eulytite (Bi4Si3O12), vanadium on the Si site, 1-in-6 replacement by DD-RSH-CAM → calculated energy gap between occupied and unoccupied states 5.597 eV, net spin magnetisation per cell 1 μ_B, maximum atom-resolved spin moment 0.974 μ_B